Simulation summary

Compound & Space group & Case & Method & Result \\
\hline
Zn3Ge2Se4S3 & C2221 & As on Se's site & the study of a defect (r2SCAN, along one configuration coordinate) & width of the defect's emission band at half its height, at 300 K 0.41 eV; defect's Huang-Rhys factor 27.9 \\
tetragonal Ba$_4$O$_7$ & P4mm & - & PBE0 & formation energy -2.06 eV/atom \\
triclinic Be$_8$Zn$_2$PoTe$_9$ & P1 & - & r2SCAN+rVV10 & shear modulus 38 GPa; Young's modulus 93 GPa \\
tetragonal SnIn$_2$HgP$_4$ & P-42m & - & r2SCAN+rVV10 & formation energy -0.16 eV/atom \\